Simulation summary

RbLiF3 [P21/c] was studied in r2SCAN, where its cell volume per atom equals 15.0 A^3/atom.
C10H11NO4 [P-1] was studied in r²SCAN+SOC, where its spin-orbit-induced spin splitting in the valence band equals 0.00 meV, its spin-splitting parameter α of the valence band equals 0.00 eV Å, its conduction band spin-splitting energy equals 0.00 meV and its CB spin-splitting coefficient α equals 0.00 eV Å.
RbPu4O12 [P-1] was studied in r²SCAN+U, where its absolute difference between majority- and minority-spin VBM energies equals 0.82 eV and its fully spin-polarised energy range at the bottom of the conduction band equals 0.08 eV.
Within r²SCAN+rVV10, HfTiS4 [C2/m] is found to have a calculated lowest direct bandgap of 0.58 eV and a calculated E_g (with SOC) of 0.53 eV.
Within r2SCAN, Ba3SrAm2Ir2O12 [P-4] is found to have a distance between the nearest iridium and oxygen atoms of 1.97 Å, a distance between the nearest americium and oxygen atoms of 2.21 Å, a distance between the nearest strontium and oxygen atoms of 2.71 Å and a distance between the nearest barium and oxygen atoms of 2.78 Å.
Pd2InSn2 [Pmmn] was studied in r2SCAN, where its plasma energy ħω_p equals 5.47 eV, its Fermi-surface rms average of v_F equals 8.72 ×10⁵ m/s, its figure of merit ρ_0λ equals 15.0 ×10⁻¹⁶ Ω m², its plasma frequency along the direction where it is lowest equals 4.22 eV, its plasma frequency along the direction where it is highest equals 5.99 eV and its ρ × λ (best axis) equals 12.7 ×10⁻¹⁶ Ω m².
CaNiC2 [Amm2] was studied in r2SCAN, where its absorption cross section per particle volume (C_abs/V) for a small sphere immersed in water, 400 to 700 nm equals 16 μm²/μm³ and its absorption cross section per particle volume (C_abs/V) for a small sphere immersed in water, 700 to 1350 nm equals 2.3 μm²/μm³.
Within r2SCAN, Ca6InGa [I4/mmm] is found to have a ρ × λ (worst axis) of 19.9 ×10⁻¹⁶ Ω m².
Within r2SCAN, Sc2CoNiIn4 [Amm2] is found to have a Sc 3d PDOS per atom integrated over occupied states of 1.8, a centroid of the occupied Sc 3d PDOS (E_F = 0) of -1.68 eV, a Co 3d PDOS per atom integrated over occupied states of 8.0, a centroid of the occupied Co 3d PDOS (E_F = 0) of -1.49 eV, a Ni 3d PDOS per atom integrated over occupied states of 8.9 and a centroid of the occupied Ni 3d PDOS (E_F = 0) of -1.79 eV.
YPd7Cu5 [Imm2] was studied in r2SCAN, where its absorption cross section per particle volume (C_abs/V) for a small sphere immersed in water, 400 to 700 nm equals 15 μm²/μm³ and its absorption cross section per particle volume (C_abs/V) for a small sphere immersed in water, 700 to 1350 nm equals 5.5 μm²/μm³.
Within r2SCAN, Sc2FeAl4Ge2 [I4/mmm] is found to have a distance between the nearest iron and aluminum atoms of 2.40 Å and a distance between the nearest scandium and germanium atoms of 2.77 Å.
CaAg5 [P6/mmm] was studied in r2SCAN, where its E_f equals -0.15 eV atom⁻¹.
Bi2Cu(SeO3)4 [P2_1/c] was studied in HSE06, where its calculated lowest direct bandgap equals 3.97 eV and its calculated E_g (with SOC) equals 3.80 eV.
The 119Sn Mössbauer spectrum of Sn3GeSe4 [Pmn2_1] was studied in r²SCAN+rVV10, where its average isomer shift relative to CaSnO3 or SnO2 equals 3.66 mm/s.
DyScO2Se [P2_1/m] was studied in r²SCAN shifted to the HSE06 gap, where its refractive index nearly perpendicular to (100) at a wavelength of 589 nm equals 2.31, its refractive index n_b at 589 nm equals 2.35 and its n at 589 nm along the indicatrix axis 4° from the crystallographic c axis equals 2.48.
Rb2(H6TeO6)(SO4) [P2_1/c] was studied in r2SCAN, where its E_f equals -1.40 eV atom⁻¹.